DFT results

PBE0-D3(BJ) on r2SCAN+rVV10 geometries predicts that the reaction Si-C + CH3OH → Si-OCH3 + H-C of one molecule with one Si-C bond in amorphous silicon oxycarbide with 9% C and no H (modelled as Si42C10O64) (at one 1.97 Å bond picked for a low product, with the attacked Si bonded to 3 O and 1 C, and the leaving C to 4 Si at angles of 100°, 110° and 111° to the bond) (remark: the glass is a bond-switching model) has a theoretical zone-centre energy gap of the cell prior to the molecule's arrival of 6.84 eV, a theoretical zone-center band gap of the supercell with the intact molecule next to the reaction site of 6.68 eV and a theoretical band gap Eg of the simulation cell (Γ point, product) of 6.72 eV.
PBE0-D3(BJ) on r2SCAN+rVV10 geometries predicts that the reaction La-O + H2O → La-OH + H-O of one molecule with one La-O bond in amorphous La2Hf2O7 network (for one 2.42 Å bond chosen for a low-energy transition state, attacked La bonded to 6 O, leaving O bonded to 1 Hf and 2 La at 104° and 131° to that bond) (remark: a learned potential made the glass; the attacked bond doesn't fully break) has a theoretical HOMO–LUMO gap of the transition-state cell at Γ of 6.18 eV and a theoretical band gap Eg of the simulation cell (Γ point, product) of 6.18 eV.